DFT results

Crystal & Space group & System & Theory & Result \\
\hline
Ti2SiC MAX phase & - & (10-10) facet & r2SCAN & surface energy 1.93 J/m2 \\
MgSiAs2 & Pna21 & - & LAK & theoretical density 3.48 g/cm^3; signed distance to the hull of all other phases (positive above) -36 meV per atom \\
Mn2Fe2Rh5Hg3 & Cmme & - & r2SCAN & volume per atom 16.1 Å³ per atom \\
SnI2 (stannous iodide) & P-3m1 & (10-13) facet & r2SCAN+rVV10 & surface energy 0.19 J/m2 \\